HSE06 run on α-Al2O3 (space group R-3c), Mn on Al's site, in its lowest form at each charge (remark: the supercell may bias an open shell's anisotropy; not checked against measurements) finished: lowest eigenvalue of the elastic dipole tensor in charge state 0 (positive for lattice expansion) = 2.5 eV, intermediate principal elastic dipole component, charge 0 (sign convention: positive = expansive) = 7.9 eV, highest principal component of the elastic dipole tensor, P_max (charge state 0, positive for expansion of the host) = 9.0 eV
LAK on r²SCAN geometries run on amorphous InGaZnO4, O atom (bonded to 1 In, 1 Ga and 2 Zn; to 1 In and 2 Zn without the defect; 3.66 Å from the defect) at interstitial H (charge -1; as a hydroxyl; nearest metals Zn at 2.6 Å, Zn at 2.7 Å, In at 2.7 Å, Ga at 3.1 Å and Ga at 3.3 Å) (remark: such values missed their lab check; a learned potential made the glass; metals trap two of the electrons, and in HSE06 such forms are almost never as stable as charge +1; includes a lasting rearrangement of the glass) finished: NQCC C_Q for ¹⁷O = -2.06 MHz
PBEsol run on hydroxylated monoclinic HfO2(-111), with 2.3 terminal OH and 2.3 bridging OH per nm², band of the torsion of OH bonded to Hf (mixed with the bend of OH bonded to Hf; the higher in wavenumber of 2 such; one mode per cell) at the reacting site after the step O-H* + HfI4 → O-HfI3* + HI, 1.3 nm² cell (remark: not checked against measurements; the product may have lower forms) finished: I_IR per cell (E ⊥ surface) = 22 km/mol
DD-PBE0 on HSE06 geometries run on α-quartz silicon(IV) oxide, C-on-O substitution complexed with a Mg-on-Si substitution, charge -1, spin 1/2, about C1 symmetry, nucleus: O with 2 Si at 1.60 to 1.65 Å, 2.83 Å from the atom with the most spin finished: isotropic hyperfine interaction with the oxygen-17 nucleus = -5.65 MHz, ¹⁷O anisotropic HFCC A_aniso (A∥ = A_iso + 2A_aniso) = -1.32 MHz, C_Q(¹⁷O) = -6.05 MHz, local spin population from Voronoi analysis = 0.008 electrons
rev-vdW-DF2//r²SCAN+rVV10 run on clean ruthenium (0001) surface, bis(diethylamino)silane adsorbed, cell footprint 1.57 nm² (remark: this method missed its lab check on desorption) finished: adsorption energy of the intact molecule, negative when bound = -1.21 eV
HSE06 run on diamond cubic elemental silicon (space group #227), interstitial Ta, charge +1, spin 1, about C3v symmetry, nucleus: Si with 4 Si at 2.34 to 2.35 Å, 4.54 Å from the atom with the most spin, mean of 6 alike (remark: the ground state is unsure; sensitive to the k-mesh; the isotropic part lacks core polarization) finished: ²⁹Si Fermi contact term = -5.23 MHz, ²⁹Si anisotropic HFCC A_aniso (A∥ = A_iso + 2A_aniso) = -0.14 MHz
HSE06 ΔSCF on r²SCAN+rVV10 geometries run on fluorinated wurtzite ZnO(10-10), with 11.9 F per nm², surface F atom (bonded to 3 Zn; 3.2 Å below the adsorbate-free surface's top heavy atom) beside reacted HCOOH (split into CHO2 (on Zn) and H (on O)), at a coverage of 0.75/nm² (remark: its lab check passed, but had no case like this; the surface is metastable, as it has a lower form; other products may be lower) finished: fluorine 1s ionisation energy referred to the adsorbate-free surface's vacuum level after calibration against a single measured line = 691.37 eV
RPBE ΔSCF on r²SCAN+rVV10 geometries run on adsorbate-free Mo(110), Ta atom (in C8H24N4Ta; bonded to 4 N, and to 2 Mo of the surface) of reacted Ta(NMe2)5 (split into C8H24N4Ta (on Mo) and C2H6N (on Mo)), at a coverage of 0.89/nm² (remark: not checked against measurements; other products may be lower; less sure for a transition metal in a compound) finished: core-level Ta 4f7/2 binding-energy shift (relative to Ta bonded to 5 N in gaseous Ta(NMe2)5, after adding the adsorbate-free surface's work function) = -1.07 eV
RPBE//r²SCAN+rVV10 run on α-PdCl2(110), reaction Pd(CO)* + CO(g) → Pd(CO)2* at a top Pd atom (originally bonded to 4 Cl), 1.55 nm² cell (remark: not checked against measurements; a state may be metastable) finished: ligand uptake energy (negative = exothermic) = -0.10 eV